Relaxed structures from a DFT study of interstitial Zn at the Ga core of the perfect 60° dislocation in GaAs (F-43m)

They can include metastable forms and reference structures, such as a clean host or a free molecule. Learned potentials proposed many of the starting structures, and made any amorphous part.

The defect in the dipole's cell (As288Ga288Zn, charge +2), relaxed in r2SCAN:
577
Lattice="18.9511 -19.7375 -0.8986 22.6495 19.7375 0.508 0 0 16.0337" pbc="T T T"
As 24.803 -0.425 -0.214
Ga 27.035 0.487 -0.222
As 23.001 -3.707 0.011
Ga 18.328 -2.877 -0.008
Ga 25.303 -2.86 0.021
Zn 30.842 -0.731 -0.006
Ga 23.178 -6.17 0.139
As 16.088 -3.753 0.079
As 20.654 -16.857 0.206
Ga 23.031 -16.022 0.204
As 23.193 -13.555 0.235
As 25.607 -10.269 0.23
Ga 20.929 -9.451 0.22
As 20.87 -6.99 0.159
As 27.95 -6.909 0.208
Ga 16.264 -6.195 0.218
As 30.328 -3.345 0.176
Ga 16.137 -16.029 0.258
As 16.281 -13.578 0.324
Ga 25.557 -12.761 0.251
Ga 18.585 -12.738 0.262
As 18.624 -10.283 0.265
Ga 27.954 -9.436 0.271
Ga 30.304 -6.016 0.273
Ga 14.066 -9.489 0.383
As 14.008 -7.065 0.386
Ga 11.644 -3.015 0.407
As 11.137 -0.643 0.382
As 11.781 -10.301 0.512
Ga 33.035 -2.719 0.491
Ga 9.475 -6.37 0.619
As 7.162 -7.051 0.726
As 9.471 -3.988 0.747
As 40.455 -0.436 0.657
As 33.605 -0.281 0.69
Ga 36.017 0.453 0.656
As 36.479 2.877 0.83
Ga 5.177 -2.853 0.876
Ga 1.218 0.443 1.043
Ga 32.112 3.942 1.024
Ga 34.436 7.029 0.959
As 5.716 -0.438 1.071
Ga 8.137 0.336 1.066
As 8.823 2.748 1.138
As 32.122 6.335 1.065
As 29.884 3.082 1.2
Ga 29.814 10.278 1.167
Ga 11.355 3.456 1.268
As 11.314 6.007 1.252
Ga 13.649 6.926 1.331
Ga 27.556 7.08 1.263
As 13.657 9.45 1.277
As 27.519 9.499 1.268
Ga 16.003 10.268 1.35
Ga 25.334 13.589 1.341
Ga 25.44 3.741 1.441
As 18.401 6.152 1.415
As 25.306 6.188 1.37
Ga 20.708 6.98 1.414
As 20.669 9.443 1.38
Ga 22.973 10.281 1.356
As 23.03 12.739 1.38
As 16.072 12.757 1.351
Ga 18.432 13.554 1.393
As 25.512 16.042 1.42
As 14.44 -0.538 1.545
As 16.247 2.837 1.469
As 23.201 2.861 1.527
Ga 18.551 3.687 1.503
As 18.639 16.019 1.452
Ga 21.012 16.865 1.46
Ga 16.67 0.39 1.673
As 21.345 -0.439 1.759
Ga 23.603 0.42 1.752
Ga 30.259 0.77 1.843
As 28.149 -0.332 1.892
As 19.506 -3.715 2.019
Ga 21.785 -2.88 1.985
As 26.578 -3.66 2.067
Ga 14.926 -2.923 2.064
Ga 28.899 -2.723 2.132
Ga 19.543 -16.021 2.217
Ga 22.042 -12.733 2.239
As 22.092 -10.267 2.227
Ga 24.422 -9.453 2.224
As 17.416 -7.014 2.224
As 24.381 -6.978 2.16
Ga 19.696 -6.171 2.155
Ga 26.705 -6.135 2.192
As 17.208 -16.881 2.253
As 19.713 -13.563 2.261
Ga 15.178 -12.736 2.341
As 29.118 -10.312 2.295
Ga 17.482 -9.462 2.273
As 31.479 -6.876 2.315
As 15.197 -10.3 2.373
Ga 12.87 -6.268 2.406
Ga 33.863 -6.128 2.448
As 12.743 -3.856 2.392
Ga 10.637 -9.528 2.538
As 34.046 -3.643 2.527
As 10.612 -7.129 2.596
Ga 36.482 -2.861 2.565
As 37.009 -0.434 2.673
Ga 39.382 0.421 2.668
Ga 32.511 0.706 2.746
Ga 6.076 -6.208 2.753
Ga 8.465 -3.09 2.791
As 6.165 -3.777 2.857
Ga 35.452 3.775 2.853
As 35.536 6.199 2.942
As 2.285 -0.413 3.044
As 33.164 3.055 2.982
As 9.051 -0.724 3.092
Ga 4.659 0.44 3.074
As 5.21 2.867 3.106
Ga 7.656 3.626 3.136
Ga 30.986 7.104 3.092
As 30.963 9.508 3.148
Ga 28.758 3.896 3.199
As 7.761 6.117 3.162
As 28.705 6.306 3.247
Ga 10.14 6.895 3.235
As 12.665 2.71 3.311
Ga 12.487 10.321 3.26
Ga 26.392 10.306 3.288
As 26.428 12.742 3.331
Ga 13.145 0.242 3.428
Ga 14.984 3.64 3.429
As 14.876 6.126 3.359
As 21.877 6.159 3.425
Ga 17.204 6.966 3.405
Ga 24.156 7.007 3.376
As 17.18 9.443 3.364
As 24.11 9.457 3.354
Ga 19.509 10.262 3.383
As 19.577 12.728 3.397
Ga 21.905 13.564 3.393
Ga 24.443 16.891 3.438
As 19.758 2.858 3.535
As 26.579 2.928 3.463
Ga 22.034 3.703 3.515
As 22.109 16.024 3.458
As 17.887 -0.442 3.725
Ga 20.149 0.411 3.726
As 24.754 -0.434 3.821
Ga 26.956 0.514 3.808
As 22.999 -3.709 4.021
Ga 18.328 -2.876 4.001
Ga 25.304 -2.864 4.03
Ga 23.175 -6.172 4.149
As 16.088 -3.752 4.088
As 20.651 -16.857 4.215
Ga 23.03 -16.022 4.212
As 23.192 -13.555 4.243
As 25.607 -10.27 4.239
Ga 20.927 -9.453 4.228
As 20.868 -6.992 4.168
As 27.955 -6.914 4.215
Ga 16.265 -6.194 4.227
As 30.327 -3.42 4.187
Ga 16.122 -16.038 4.267
As 16.275 -13.584 4.333
Ga 25.556 -12.761 4.26
Ga 18.58 -12.742 4.27
As 18.622 -10.286 4.273
Ga 27.953 -9.434 4.281
Ga 30.294 -5.975 4.284
Ga 14.068 -9.485 4.391
As 14.009 -7.062 4.394
Ga 11.645 -3.016 4.415
As 11.138 -0.643 4.39
As 11.784 -10.295 4.52
Ga 32.873 -2.726 4.5
Ga 9.476 -6.37 4.626
As 7.163 -7.053 4.734
As 40.446 -0.436 4.667
As 33.522 -0.317 4.696
Ga 35.926 0.438 4.675
As 9.472 -3.988 4.755
As 36.461 2.862 4.838
Ga 5.179 -2.854 4.884
Ga 32.136 3.962 5.013
Ga 34.442 7.037 4.966
As 5.72 -0.439 5.078
Ga 8.14 0.336 5.074
Ga 1.213 0.443 5.052
As 8.824 2.748 5.146
As 32.129 6.351 5.072
As 29.891 3.134 5.191
Ga 29.815 10.276 5.174
Ga 11.355 3.456 5.276
As 11.314 6.007 5.261
Ga 13.649 6.927 5.339
Ga 27.559 7.075 5.268
As 13.657 9.449 5.286
As 27.521 9.495 5.277
As 18.401 6.152 5.424
As 25.304 6.197 5.383
Ga 20.707 6.981 5.423
As 20.668 9.443 5.389
Ga 16.002 10.271 5.358
Ga 22.972 10.28 5.365
As 23.032 12.738 5.388
As 16.067 12.76 5.361
Ga 18.429 13.554 5.402
Ga 25.335 13.588 5.351
As 25.514 16.041 5.428
As 16.246 2.837 5.479
As 23.2 2.863 5.54
Ga 18.55 3.687 5.513
Ga 25.435 3.755 5.453
As 18.638 16.019 5.466
Ga 21.01 16.864 5.471
As 14.439 -0.538 5.554
Ga 16.669 0.391 5.682
As 21.332 -0.44 5.78
As 28.253 -0.349 5.807
Ga 23.584 0.422 5.78
As 19.506 -3.715 6.029
Ga 21.785 -2.879 5.996
Ga 30.265 0.898 6.006
As 26.595 -3.651 6.073
Ga 14.926 -2.922 6.073
Ga 28.941 -2.76 6.126
Ga 19.538 -16.022 6.224
Ga 22.041 -12.732 6.247
As 22.093 -10.266 6.235
Ga 24.424 -9.45 6.232
As 17.416 -7.013 6.233
As 24.385 -6.974 6.168
Ga 19.696 -6.171 6.164
Ga 26.712 -6.131 6.194
As 17.202 -16.883 6.26
As 19.711 -13.563 6.269
Ga 15.179 -12.734 6.35
As 29.118 -10.313 6.303
Ga 17.482 -9.462 6.282
As 31.474 -6.881 6.313
As 15.198 -10.299 6.381
Ga 12.87 -6.267 6.415
As 12.743 -3.855 6.401
Ga 10.639 -9.526 6.546
Ga 33.853 -6.122 6.457
As 34.017 -3.638 6.503
As 10.613 -7.127 6.605
Ga 36.455 -2.862 6.567
As 36.98 -0.433 6.675
Ga 39.362 0.419 6.674
Ga 32.563 0.711 6.738
Ga 6.077 -6.209 6.761
Ga 8.465 -3.09 6.799
As 6.165 -3.778 6.865
Ga 35.455 3.781 6.86
As 2.291 -0.415 7.046
As 33.167 3.068 6.985
As 35.537 6.204 6.95
As 9.051 -0.724 7.101
Ga 4.663 0.44 7.079
As 5.21 2.867 7.113
Ga 7.656 3.626 7.144
Ga 30.996 7.109 7.101
Ga 28.762 3.907 7.214
As 7.761 6.117 7.17
Ga 10.139 6.895 7.243
As 30.964 9.511 7.157
As 12.664 2.71 7.32
As 28.713 6.314 7.259
Ga 12.486 10.324 7.267
Ga 26.394 10.303 7.297
As 26.429 12.74 7.34
Ga 13.144 0.243 7.437
Ga 14.983 3.64 7.438
As 14.875 6.126 7.368
As 21.876 6.162 7.436
Ga 17.203 6.965 7.412
Ga 24.156 7.011 7.388
As 17.179 9.442 7.371
As 24.11 9.459 7.365
Ga 19.508 10.261 7.391
As 19.577 12.726 7.403
Ga 21.905 13.562 7.4
Ga 24.445 16.891 7.445
As 19.757 2.86 7.545
As 26.594 2.92 7.46
Ga 22.034 3.706 7.525
As 22.112 16.021 7.464
As 17.881 -0.442 7.737
Ga 20.141 0.413 7.741
As 24.818 -0.425 7.809
Ga 27.044 0.505 7.764
As 23.008 -3.703 8.028
Ga 18.327 -2.876 8.01
Ga 25.316 -2.863 8.034
As 16.088 -3.752 8.097
As 20.652 -16.857 8.22
Ga 23.03 -16.021 8.219
As 25.607 -10.27 8.246
Ga 20.929 -9.451 8.237
As 20.872 -6.989 8.176
As 27.956 -6.915 8.222
Ga 16.265 -6.194 8.236
Ga 23.18 -6.168 8.156
As 30.334 -3.43 8.201
Ga 16.122 -16.037 8.275
As 16.276 -13.583 8.341
As 23.192 -13.555 8.251
Ga 25.556 -12.761 8.267
Ga 18.581 -12.741 8.279
As 18.624 -10.284 8.282
Ga 27.953 -9.434 8.287
Ga 30.298 -5.986 8.286
Ga 14.068 -9.485 8.399
As 14.009 -7.062 8.403
Ga 11.644 -3.016 8.423
As 11.137 -0.643 8.399
As 11.784 -10.295 8.529
Ga 32.876 -2.739 8.498
Ga 9.476 -6.37 8.636
As 7.163 -7.053 8.743
As 40.459 -0.439 8.657
As 33.503 -0.317 8.713
Ga 35.92 0.442 8.687
As 9.471 -3.988 8.764
As 36.46 2.866 8.847
Ga 5.18 -2.854 8.892
Ga 32.14 3.957 9.022
Ga 34.443 7.036 8.975
As 5.719 -0.439 9.086
Ga 8.139 0.336 9.083
Ga 1.22 0.443 9.051
As 32.13 6.347 9.082
As 8.824 2.748 9.154
As 29.905 3.098 9.198
Ga 29.815 10.277 9.183
Ga 11.355 3.456 9.285
As 11.314 6.006 9.269
Ga 13.648 6.927 9.347
Ga 27.562 7.071 9.281
As 13.655 9.449 9.292
As 27.522 9.493 9.288
As 18.4 6.153 9.433
As 25.31 6.189 9.388
Ga 20.706 6.982 9.432
As 20.668 9.443 9.398
Ga 16.001 10.268 9.364
Ga 22.972 10.281 9.375
As 23.031 12.738 9.397
As 16.068 12.755 9.362
Ga 18.428 13.552 9.406
Ga 25.335 13.589 9.358
As 25.515 16.041 9.436
As 16.245 2.838 9.488
As 23.209 2.863 9.543
Ga 18.549 3.688 9.522
Ga 25.448 3.744 9.458
As 18.634 16.016 9.46
Ga 21.009 16.862 9.472
As 14.436 -0.538 9.564
Ga 16.665 0.391 9.693
As 21.354 -0.436 9.777
As 28.272 -0.353 9.819
Ga 23.614 0.423 9.767
As 19.509 -3.713 10.036
Ga 21.788 -2.877 10
As 26.6 -3.652 10.081
Ga 14.925 -2.922 10.082
Ga 28.947 -2.766 10.135
Ga 30.28 0.888 10.114
Ga 19.544 -16.02 10.23
As 22.094 -10.265 10.244
Ga 24.425 -9.449 10.24
As 17.418 -7.012 10.241
As 24.387 -6.972 10.176
Ga 19.697 -6.169 10.171
Ga 26.715 -6.131 10.2
As 17.21 -16.881 10.265
As 19.714 -13.561 10.276
Ga 22.043 -12.731 10.255
As 29.118 -10.313 10.31
Ga 17.484 -9.46 10.29
As 31.476 -6.883 10.321
Ga 15.182 -12.732 10.358
As 15.2 -10.297 10.39
Ga 12.87 -6.268 10.423
As 12.742 -3.855 10.41
Ga 33.857 -6.132 10.459
As 34.031 -3.651 10.497
Ga 10.639 -9.527 10.555
As 10.613 -7.128 10.614
Ga 36.47 -2.869 10.569
As 37.031 -0.443 10.651
Ga 39.395 0.42 10.664
Ga 6.076 -6.209 10.77
Ga 8.464 -3.09 10.808
Ga 32.604 0.719 10.779
As 6.164 -3.778 10.874
Ga 35.464 3.786 10.872
As 33.173 3.08 11.001
As 35.54 6.208 10.961
As 9.049 -0.724 11.11
As 2.289 -0.413 11.053
Ga 4.661 0.44 11.087
As 5.21 2.868 11.12
Ga 30.995 7.109 11.109
Ga 7.656 3.626 11.152
Ga 28.779 3.885 11.232
As 7.761 6.117 11.178
As 30.964 9.51 11.166
As 12.664 2.71 11.329
As 28.719 6.297 11.267
Ga 10.139 6.895 11.252
Ga 12.486 10.323 11.275
Ga 26.393 10.305 11.303
As 26.428 12.742 11.348
Ga 13.143 0.243 11.447
Ga 14.982 3.641 11.447
As 14.874 6.127 11.376
As 21.878 6.159 11.442
Ga 17.202 6.967 11.421
Ga 24.158 7.005 11.394
As 17.178 9.443 11.379
As 24.111 9.456 11.372
Ga 19.507 10.261 11.399
As 19.576 12.728 11.41
Ga 21.904 13.564 11.408
As 26.6 2.915 11.469
Ga 22.038 3.703 11.53
As 22.111 16.023 11.469
Ga 24.445 16.892 11.451
As 19.761 2.859 11.551
As 17.889 -0.441 11.74
Ga 20.152 0.412 11.74
As 24.81 -0.429 11.813
Ga 27.032 0.499 11.767
As 23.003 -3.705 12.034
Ga 18.329 -2.875 12.017
Ga 25.31 -2.866 12.036
As 16.089 -3.752 12.105
As 20.654 -16.856 12.229
Ga 23.032 -16.021 12.227
Ga 20.93 -9.451 12.245
As 20.871 -6.989 12.184
As 27.958 -6.912 12.23
Ga 16.266 -6.193 12.243
Ga 23.179 -6.169 12.163
As 30.341 -3.423 12.211
Ga 16.134 -16.033 12.283
As 16.281 -13.581 12.349
As 23.194 -13.554 12.259
Ga 25.557 -12.76 12.275
Ga 18.584 -12.739 12.287
As 18.625 -10.283 12.29
As 25.608 -10.269 12.255
Ga 27.955 -9.434 12.295
Ga 30.3 -5.982 12.291
Ga 14.069 -9.484 12.408
As 14.01 -7.062 12.411
Ga 11.644 -3.016 12.432
As 11.136 -0.643 12.409
As 11.784 -10.294 12.538
Ga 32.903 -2.757 12.491
Ga 9.476 -6.371 12.644
As 33.649 -0.365 12.66
As 40.459 -0.436 12.668
Ga 36.022 0.435 12.668
As 7.163 -7.053 12.752
As 9.471 -3.988 12.773
Ga 5.177 -2.853 12.901
As 36.476 2.867 12.852
Ga 32.133 3.971 13.03
Ga 34.444 7.038 12.986
As 5.716 -0.438 13.095
Ga 8.137 0.336 13.092
Ga 1.221 0.444 13.061
As 32.128 6.357 13.095
As 8.823 2.748 13.163
Ga 29.814 10.275 13.192
As 29.902 3.114 13.25
Ga 11.354 3.456 13.293
As 11.314 6.007 13.277
Ga 27.561 7.071 13.284
As 13.656 9.45 13.301
As 27.521 9.492 13.291
As 18.401 6.153 13.44
As 25.31 6.185 13.395
Ga 13.648 6.927 13.356
Ga 20.707 6.981 13.439
As 20.668 9.443 13.405
Ga 16.003 10.269 13.374
Ga 22.972 10.28 13.381
As 23.03 12.739 13.405
As 16.069 12.757 13.371
Ga 18.43 13.552 13.415
Ga 25.334 13.59 13.366
As 25.512 16.043 13.444
As 16.247 2.838 13.494
As 23.208 2.861 13.55
Ga 18.551 3.687 13.528
Ga 25.45 3.738 13.47
As 18.644 16.016 13.466
Ga 21.016 16.865 13.48
As 14.44 -0.537 13.571
Ga 16.67 0.39 13.698
As 21.351 -0.438 13.783
As 28.264 -0.334 13.826
Ga 23.609 0.421 13.776
Ga 30.357 0.826 13.922
As 19.508 -3.714 14.044
Ga 21.787 -2.878 14.009
As 26.577 -3.655 14.089
Ga 14.926 -2.922 14.089
Ga 28.903 -2.748 14.105
Ga 19.548 -16.019 14.24
Ga 24.425 -9.45 14.248
As 17.417 -7.014 14.249
As 24.385 -6.974 14.185
Ga 19.697 -6.17 14.18
Ga 26.712 -6.133 14.207
As 17.215 -16.879 14.276
As 19.715 -13.561 14.285
Ga 22.045 -12.731 14.263
As 22.094 -10.265 14.252
As 29.118 -10.311 14.319
Ga 17.483 -9.462 14.298
As 31.482 -6.875 14.325
Ga 15.181 -12.735 14.366
As 15.198 -10.3 14.398
Ga 12.87 -6.267 14.432
As 12.743 -3.855 14.418
Ga 33.866 -6.132 14.474
As 34.052 -3.647 14.5
Ga 10.638 -9.526 14.565
As 10.613 -7.128 14.623
Ga 36.491 -2.866 14.576
Ga 32.739 0.708 14.644
As 37.041 -0.441 14.678
Ga 39.403 0.422 14.684
Ga 6.076 -6.208 14.778
Ga 8.464 -3.09 14.816
As 6.163 -3.777 14.882
Ga 35.464 3.776 14.877
As 33.162 3.08 15.004
As 35.538 6.2 14.968
As 9.049 -0.724 15.118
As 2.285 -0.412 15.066
Ga 4.659 0.44 15.097
As 5.21 2.868 15.13
Ga 30.987 7.109 15.124
Ga 7.656 3.626 15.161
As 7.761 6.118 15.187
As 30.963 9.511 15.176
As 12.665 2.71 15.337
Ga 28.763 3.904 15.271
As 28.705 6.313 15.277
Ga 10.139 6.895 15.261
Ga 12.487 10.322 15.286
Ga 26.393 10.304 15.31
As 14.875 6.126 15.384
As 21.878 6.159 15.449
Ga 17.203 6.966 15.429
Ga 24.158 7.005 15.401
As 17.18 9.443 15.388
As 24.11 9.456 15.379
Ga 19.509 10.261 15.408
As 19.576 12.728 15.42
As 26.427 12.741 15.355
Ga 21.904 13.565 15.417
Ga 13.145 0.243 15.454
As 26.594 2.908 15.483
Ga 14.984 3.64 15.455
Ga 22.037 3.702 15.537
As 22.109 16.024 15.48
Ga 24.443 16.893 15.462
As 19.759 2.858 15.558
As 17.888 -0.443 15.749
Ga 20.151 0.411 15.747
